Simulation summary

## LiNiCrP2O8 (Pmn21)
r2SCAN+U results
calculated density: 3.94 g cm⁻³
signed distance to the hull of all other phases (positive above): 16 meV atom⁻¹

## Nb2InO6 (C2/m)
r2SCAN, intrinsic part, bands filled at 300 K results
collinear spin Hall conductivity from r2SCAN with spins parallel to the spin current: 9 ħ/e S/cm
spin Hall conductivity (r2SCAN): 4 ħ/e S/cm

## SnAl2ZnSb4 (P-42m)
hybrid DFT (HSE06) results
theoretical VBM–CBM gap: 0.34 eV

## LuCuZnAs2 (Pnma), (100) surface
DFT (r2SCAN) results
remark: perhaps lowered by a distortion
specific surface energy: 0.82 J/m²

## ScAl(BO3)2 (R-3), temperature: 300, grain: 20, mass of: Al, mass: 45.0
Boltzmann equation in the hybrid HSE06, with Al's mass set to 45 results
average lattice thermal conductivity at room temperature from the Boltzmann transport equation (HSE06, mass of one element changed): 18.86 W/(m·K)
largest eigenvalue of the κ_l tensor at room temperature (Peierls–Boltzmann equation, HSE06, mass of one species rescaled): 20.17 W/(m·K)
HSE06 Boltzmann-transport lattice thermal conductivity κ_l along the poorest-conducting direction at room temperature after mass substitution on one element: 16.24 W/(m·K)
κ_L,max/κ_L,min at room temperature (HSE06 phonon BTE, mass of one element altered): 1.24
HSE06-BTE mean phonon thermal conductivity κ_ph at room temperature with no isotope disorder and the mass of one element substituted: 19.00 W/(m·K)
average phonon linewidth-to-frequency ratio at room temperature from the HSE06 Boltzmann transport equation with the mass of one element altered: 0.91 %

## Sb2TeSe2 (P-3m1)
hybrid DFT (HSE06) results
theoretical VBM–CBM gap: 0.80 eV

## AgCuZnSiTe4 (I-4)
r2SCAN+rVV10 results
average volume per atom: 27.7 Å3/atom

## Bi2TlSbTe2I6 (C2)
r2SCAN+rVV10 results
net magnetization: 0.00 μB per atom

## NaCrSe2O6 (10-11) (P3)
r2SCAN+U results
specific surface energy: 0.57 J/m²

## BeCu3 (P4/mmm)
DFT (r2SCAN) results
bulk modulus B: 160 GPa

## WSn4O11 (P-1)
DFT (r2SCAN) results
enthalpy of formation: -1.95 eV/atom

## Be3MgO4 (Pmn21)
DFT (r2SCAN) results
enthalpy of formation: -2.90 eV/atom

## V2Mo3H (I-4m2), (001) surface
DFT (r2SCAN) results
work function φ: 4.21 eV

## diarsenic triselenide (R-3)
r2SCAN+rVV10 results
theoretical direct gap E_g^dir: 1.51 eV
measured: As2Se3 (phase not stated): smallest direct gap 2.0 eV (single crystal, 300 K, optical absorption)

## r-boron nitride (11-26) (R3m)
DFT (r2SCAN) results
specific surface energy: 3.04 J/m²

## Zr4ScC4O (R3m)
DFT (r2SCAN) results
average volume per atom: 12.8 Å3/atom